At the r²SCAN level, CaY2Ag2O5 in Immm, orthorhombic shows a net magnetic moment of 0.0 μB/atom.
According to r²SCAN+rVV10, Ga4BiAs3 in P-43m, cubic has a net magnetic moment of 0.0 μB/atom.